Simulation summary

clean (100) facet of the cubic polymorph of TaN (distorted structure), surface Ta atom (bonded to 5 N, and to O of the adsorbate; 0.5 Å below the adsorbate-free surface's top heavy atom; one of 4 alike) beside intact adsorbed Ti(OiPr)4, adsorbate coverage of 0.65 per nm² by r²SCAN ΔSCF on r²SCAN+rVV10 geometries (remark: its lab check passed, but had no case like this; the thin slab distorts; the surface is metastable, as it has a lower form; the slab is probably too thin, so it may be 0.4 eV off) → ΔEB(Ta 4f7/2) relative to the substrate line -0.07 eV, ΔBE_initial(Ta 4f7/2) vs. substrate peak -0.22 eV, final-state (screening) contribution to the Ta 4f7/2 binding energy shift from the substrate line 0.15 eV